Simulation summary

We ran DFT-PBEsol on SnSi5 (P3m1) (+2.4% biaxial strain in the (0001) plane) (remark: without LO-TO splitting) and found that its highest phonon wavenumber at q = 0 (without LO–TO splitting) is 476 cm^-1.